Computed values

Q: What does B3LYP-D4/C-PCM give for the aqueous cleavage of the Si-O bond of SiF3-OSi(OH)3 (a cluster model of SiO2) by NH3 (3 further explicit waters, etchant at 1 mol/L, associative path) (remark: this method missed its lab check)?
A: The G(top) − G(bottom) at 25 °C for the two points that set the ωB97M-V barrier is 75.7 kJ mol⁻¹.

Task: estimate the B3LYP-D4/C-PCM result for Si–O bond scission in SiF3-OSiF3, a molecular model of SiO2, via acidic hydrolysis with H3O⁺ in water (associative pathway, 3 additional explicit waters, etchant concentration 1 mol/L) (remark: this method missed its lab check; probably too high, as the hydronium must stay beside the bond).
Answer: G(top) − G(bottom) at 25 °C for the two points that set the ωB97M-V barrier 56.4 kJ mol⁻¹

Task: estimate the B3LYP-D4/C-PCM result for hydrolytic cleavage of the silicon–oxygen bond of the SiO2 model compound Si(OH)3-OSi(OH)3 facilitated by aqueous H2SO4 (microsolvated by 3 additional H2O, c(preassociated etchant) = 1 mol/L, associative path) (remark: this method missed its lab check).
Answer: G(top) − G(bottom) at 25 °C for the two points that set the ωB97M-V barrier 73.8 kJ mol⁻¹

Task: estimate the B3LYP-D4/C-PCM result for Si–C bond cleavage in Si(CH2SiH3)(OH)2-CH2SiH3 (SiC or SiCO cluster model) via acid hydrolysis with H3O⁺ in water (reactants plus 3 explicit H2O, etchant conc. 1 M, direct non-adduct route) (remark: this method missed its lab check; a lower path may exist; probably too high, as the hydronium must stay beside the bond).
Answer: G(top) − G(bottom) at 25 °C for the two points that set the ωB97M-V barrier 154.5 kJ mol⁻¹

Q: What does B3LYP-D4/C-PCM give for the Si-O bond-breaking step in wet etching of SiO2 (modeled by the Si(OSiH3)2(OCH3)-OSiH3 cluster) by liquid water (associative mechanism, in pure water, 3 extra water molecules treated explicitly) (remark: this method missed its lab check)?
A: The G(top) − G(bottom) at 25 °C for the two points that set the ωB97M-V barrier is 91.7 kJ mol⁻¹.

Task: estimate the B3LYP-D4/C-PCM result for the aqueous cleavage of the Si-O bond of Si(OH)3-OSi(OH)3 (a cluster model of SiO2) by water (helped by NH4⁺) (associative pathway, 3 additional explicit waters, etchant concentration 1 mol/L) (remark: this method missed its lab check).
Answer: G(top) − G(bottom) at 25 °C for the two points that set the ωB97M-V barrier 81.1 kJ mol⁻¹

Q: What does B3LYP-D4/C-PCM give for the silicon nitride wet-etch step in which aqueous H3O⁺ breaks the Si-N bond of the model cluster Si(NHSiH3)2F-NHSiH3 by acid hydrolysis (associative pathway, 3 additional explicit waters, etchant concentration 1 mol/L) (remark: this method missed its lab check; ωB97M-V's Si-N barriers are far below those from measured etch rates)?
A: The G(top) − G(bottom) at 25 °C for the two points that set the ωB97M-V barrier is 51.3 kJ mol⁻¹.

Task: estimate the B3LYP-D4/C-PCM result for the aqueous cleavage of the Si-O bond of Si(CH3)3-OSi(OH)3 (a cluster model of a silylated oxide or low-k film) by HF2⁻ with NH4⁺ (extra explicit H2O: 3, etchant: 1 mol/L, preassociated, pathway: direct, no adduct) (remark: this method missed its lab check).
Answer: G(top) − G(bottom) at 25 °C for the two points that set the ωB97M-V barrier 91.1 kJ mol⁻¹

Task: estimate the B3LYP-D4/C-PCM result for the aqueous cleavage of the In-O bond of In(OH)2(H2O)-OIn(OH)2(H2O) (a cluster model of In2O3) by NH3 (3 further explicit waters, etchant at 1 mol/L, a path on which the metal first binds the new group) (remark: this method missed its lab check; the metal has fewer neighbors than in many solids, so may react far more easily than its film; the metal may hold too few waters; ωB97M-V's barriers on metals are below measured ones; forms with a further bridge, which can be much lower, were left out).
Answer: G(top) − G(bottom) at 25 °C for the two points that set the ωB97M-V barrier 37.7 kJ mol⁻¹

Q: What does B3LYP-D4/C-PCM give for HF-induced Si–H bond breaking in the silicon model cluster Si(SiH3)2(OH)–H in water (associative pathway, 3 additional explicit waters, etchant concentration 1 mol/L) (remark: this method missed its lab check)?
A: The G(top) − G(bottom) at 25 °C for the two points that set the ωB97M-V barrier is 75.8 kJ mol⁻¹.

Q: What does B3LYP-D4/C-PCM give for the aqueous cleavage of the Si-Si bond of SiH(OSiH3)(SiH3)-SiH3 (a cluster model of silicon's native oxide) by water (associative mechanism, in pure water, 3 extra water molecules treated explicitly) (remark: this method missed its lab check)?
A: The G(top) − G(bottom) at 25 °C for the two points that set the ωB97M-V barrier is 118.2 kJ mol⁻¹.

Task: estimate the B3LYP-D4/C-PCM result for the aqueous cleavage of the B-O bond of B(OH)2-OPO(OH)2 (a cluster model of borophosphosilicate glass) by HF2⁻ (associative pathway, 3 additional explicit waters, etchant concentration 1 mol/L) (remark: this method missed its lab check).
Answer: G(top) − G(bottom) at 25 °C for the two points that set the ωB97M-V barrier 36.9 kJ mol⁻¹